[r²SCAN+rVV10] FeCo2AlC [P4/mmm]: density of states within about 0.4 eV of the Fermi level = 0.559 states/eV per atom, spin polarisation near the Fermi level = -33.25 %, largest spin moment on one atom = 2.098 μB
[r²SCAN] AgLaCu [P4/nmm]: density of states within about 0.2 eV of the Fermi level = 0.860 states/eV per atom, Drude plasma energy (mean over directions) = 4.330 eV, Drude plasma energy (in the basal plane) = 4.835 eV, Drude plasma energy (along c) = 3.079 eV, resistivity times mean free path, ρλ (mean over directions) = 11.53 10⁻¹⁶ Ω m², resistivity times mean free path, ρλ (in the basal plane) = 9.303 10⁻¹⁶ Ω m²
[PET-MAD-S 1.6 (machine-learned potential)] hexagonal hafnium disilicide [P6_222]: energy of formation = -0.46 eV/atom
[r²SCAN] trigonal GeSi5 [P3m1]: energy of formation = 0.01 eV/atom
[PET-OMAD-S+D3(BJ) (machine-learned potential)] triclinic WSeCl4 [P-1]: bulk modulus = 17 GPa
[r²SCAN] cubic HfFeIrAl [F-43m], cell parameters taken from HfFeIrIn: mean distance to the nearest neighbour = 2.747 Å, mean distance from the Al site to its 8 nearest neighbours = 2.747 Å
[PET-OMat-S (machine-learned potential)] orthorhombic Ti2GaAl3 [Cmmm]: volume = 15.9 Å³/atom
[LDA] tetragonal WRu2Ni [I4/mmm]: density of states within about 0.2 eV of the Fermi level = 1.067 states/eV per atom, mean Fermi velocity = 3.956 10⁵ m/s
[r²SCAN] rhombohedral HgCdSTe [R3m]: bulk modulus = 46 GPa
[optPBE-vdW] VPd [Pmma], +1.5% uniaxial strain along [100]: lowest optical phonon at the zone centre (negative if imaginary) = 40.73 cm⁻¹
[HSE06] orthorhombic Nb2Sn [Cmmm] (remark: without LO-TO splitting): top optical phonon = 254 cm-1
[PET-OMat-S (machine-learned potential)] tetragonal Ta2NbPt [P4/mmm] (remark: without LO-TO splitting): top optical phonon = 216 cm-1